{"compound": "Ti2Nb6C4AsP3", "space_group": "Cm", "method": "GGA-PBEsol", "mean density of states in a window of roughly ±0.4 eV centred on E_F [states/eV per atom]": 0.295}
{"compound": "Co2Ni3Cu2Al7", "space_group": "Amm2", "system": "-1% biaxial strain in the (010) plane", "method": "r²SCAN", "mean density of states in a window of roughly ±0.4 eV centred on E_F [states/eV per atom]": 0.358, "energy difference ΔE with respect to the unstrained lattice [meV/atom]": 2.845, "⟨σ_∥⟩ (tension positive) [GPa]": -3.905}
{"compound": "Nb1 Ru2 Ti2 V2 Zr1", "space_group": "P4̄m2", "method": "HSE", "mean density of states in a window of roughly ±0.4 eV centred on E_F [states/eV per atom]": 0.428, "highest spin moment of any atom [μB]": 2.417}
{"compound": "Sr3Ag2Zn2P4", "space_group": "P-3m1", "method": "r²SCAN", "mean density of states in a window of roughly ±0.4 eV centred on E_F [states/eV per atom]": 0.064}
{"compound": "Nb1 Se2", "space_group": "P6₃mc", "method": "r2SCAN+D3(BJ)", "mean density of states in a window of roughly ±0.4 eV centred on E_F [states/eV per atom]": 0.720}
{"compound": "TaNbWMo", "space_group": "P4mm", "method": "rVV10", "mean density of states in a window of roughly ±0.4 eV centred on E_F [states/eV per atom]": 0.754}
{"compound": "ZrTiMo2Si2", "space_group": "Pmn21", "system": "on the lattice of HfZrMo2Si2", "method": "vdW-DF-cx", "mean density of states in a window of roughly ±0.4 eV centred on E_F [states/eV per atom]": 0.543}
{"compound": "W5Te8", "space_group": "C2/m", "method": "LDA", "mean density of states in a window of roughly ±0.4 eV centred on E_F [states/eV per atom]": 0.599}
{"compound": "Hf1 S2 Te2 W1", "space_group": "P3̄m1", "system": "(0001) plane strained biaxially by -0.5%", "method": "EV93", "mean density of states in a window of roughly ±0.4 eV centred on E_F [states/eV per atom]": 0.452}
{"compound": "Au5 Ni4", "space_group": "C2/m", "system": "without spin polarization", "method": "r²SCAN", "remark": "doubtful", "mean density of states in a window of roughly ±0.4 eV centred on E_F [states/eV per atom]": 1.501}
{"compound": "Au2 Co1 In1 Pd1", "space_group": "P3m1", "method": "vdW-DF-C09", "mean density of states in a window of roughly ±0.4 eV centred on E_F [states/eV per atom]": 1.012, "highest spin moment of any atom [μB]": 1.851}
{"compound": "Fe1 Os1 S6 Sr1", "space_group": "P3̄1m", "method": "mBEEF", "mean density of states in a window of roughly ±0.4 eV centred on E_F [states/eV per atom]": 0.567}
{"compound": "S8 Ta1 W3", "space_group": "P6̄m2", "method": "LDA", "remark": "doubtful", "mean density of states in a window of roughly ±0.4 eV centred on E_F [states/eV per atom]": 0.184}
{"compound": "C7 Si9", "space_group": "P3m1", "method": "r2SCAN+rVV10", "mean density of states in a window of roughly ±0.4 eV centred on E_F [states/eV per atom]": 0.181}
{"compound": "ordered Ge₂.₅Si₂.₅C", "space_group": "Cm", "system": "under uniaxial strain of +0.8% in the [010] direction", "method": "BLYP", "mean density of states in a window of roughly ±0.4 eV centred on E_F [states/eV per atom]": 0.110}
{"compound": "ordered SnReSe₂.₅Te₁.₅", "space_group": "P3m1", "method": "HSE", "mean density of states in a window of roughly ±0.4 eV centred on E_F [states/eV per atom]": 0.336}